Simulation summary

[rev-vdW-DF2] BF3 adsorbed on Rh(111): F-B bond length within the adsorbate = 1.32 Å